Crystal; Symmetry; System; Method; Remark; Fault energy per unit area [mJ/m²]; Unrelaxed fault energy [mJ/m²]
GaP; F-43m; coherent twin boundary on (111), a rotation twin; r2SCAN; not checked against measurements; 21.1; 22.1